Formula  Space group  Functional  Remark  Elastic Debye temperature [K]
KGeAs  P63mc  PBEsol  -  264.3
BaSe2Te  Cc  PBEsol  -  144.0
PbTl2GeBr6  R3  PBEsol  -  106.8
ordered IrIn0.5Al0.5  P4/mmm  PBEsol  -  337.2
MnCaTe2O8  C2/m  PBEsol  -  382.9
Al2PtCa  R3m  PBEsol  -  328.3
InPt2Y2  Immm  HSE06  -  236.7
PoGa2Se4  I4/m  LDA  -  209.4
BaO4  C2/c  PBEsol  -  240.8
Sc2Ti4C3  C2/m  PBEsol  -  566.9
ordered CdS0.75Te0.25  Pmn21  PET-OMat-S (machine-learned potential)  -  198.4
TlNO3  R3m  r2SCAN  doubtful: it relaxed to a cell whose proportions differ from the given one's by over 8%  144.2
Ga2ScN3  Imm2  PBEsol  -  507.2
HfLa2BaO6  R3  r2SCAN  -  311.0
GaNiRu2  P4/mmm  PBEsol  -  457.6
ScSrBa2  P4mm  optB88-vdW  -  143.7